According to HSE06 (relaxed in HSE06), Cl on O's site in amorphous InGaZnO4 of low density (5.24 g/cm³) (at an O site originally bonded to Ga at 1.82 Å, Ga at 1.89 Å, Zn at 2.03 Å, Fermi level at the conduction band minimum, against ½Cl2 and ½O2) (remark: a learned potential made the glass; not checked against measurements; one site in one model) has a formation energy (charge +1) of 1.29 eV and a formation energy (charge -1) of 1.75 eV.
According to RPBE//rev-vdW-DF2, cyclo[CCCHCHCH](ads) on Mo(110) (remark: the same calculation in rev-vdW-DF2 missed its lab check) has a formation energy (against CH4(g) and H2(g)) of 5.71 eV.
At the HISS level, O at an interstitial site in amorphous In-Ga-Zn oxide (In:Ga:Zn = 1:4:1 at. ratio) (at a site where it rests at charge 0 as a peroxide ion, with O bonded to Ga at 1.96 Å, In at 2.28 Å, and O bonded to Ga at 1.97 Å, Ga at 2.11 Å, Fermi level at the conduction band minimum, against ½O2) (remark: a learned potential made the glass; not checked against measurements, and a related check on crystals missed; a single hole may be bound too weakly; one site in one model) shows a formation energy (charge -1) of 0.02 eV.
At the optB88-vdW//rev-vdW-DF2 level, the Ru(acetylacetonate)(CO)$_{2}$ adsorbate on the Ru(10-15) slab (acac: acetylacetonate) (remark: the same calculation in rev-vdW-DF2 missed its lab check; some starts fell apart, so it may be short-lived) shows a formation energy (against Ru(s), CH4(g), H2O(g) and H2(g)) of 4.96 eV.
At the optB88-vdW//rev-vdW-DF2 level, CH2C(O)CHCCHCH adsorbed on Rh(111) (remark: the same calculation in rev-vdW-DF2 missed its lab check) shows a formation energy (against CH4(g), H2O(g) and H2(g)) of 5.58 eV.
At the rev-vdW-DF2 level, surface-bound Ta(C$_{2}$H$_{5}$)Cl$_{4}$ on aluminum-terminated Al$_{3}$Ta(110) (remark: this method missed its lab check) shows a formation energy (against Ta(s), CH4(g), HCl(g) and H2(g)) of -3.72 eV.
According to RPBE//rev-vdW-DF2, CH2CH adsorbed on Si/Ti-terminated C54-TiSi2(131) (axes a < b < c) (remark: the same calculation in rev-vdW-DF2 missed its lab check) has a formation energy (against CH4(g) and H2(g)) of 2.04 eV.
According to HISS, O vacancy in the vicinity of the a-InGa$_{3}$Zn$_{2}$O$_{8}$/a-Al$_{2}$O$_{3}$ interface (3.9 Å deep in a-InGa$_{3}$Zn$_{2}$O$_{8}$ from interface 2, bonded to 2 Ga and 1 Zn, for E$_{F}$ at the valence band edge of a-InGa$_{3}$Zn$_{2}$O$_{8}$ and O$_{2}$ molecules as the reservoir) (remark: one site in one model; not checked against measurements) has a formation energy (charge +1) of 1.47 eV and a formation energy (charge 0) of 4.06 eV.
According to optB88-vdW//rev-vdW-DF2, HCO on O-precovered Ir(111) (7.8 O/nm²) (periodic surface cell of 1.03 square nanometres) (remark: the same calculation in rev-vdW-DF2 missed its lab check on clean surfaces) has a formation energy (against CH4(g), H2O(g) and H2(g)) of 2.00 eV and a change in adsorption energy from the clean surface (positive if weaker) of 0.90 eV.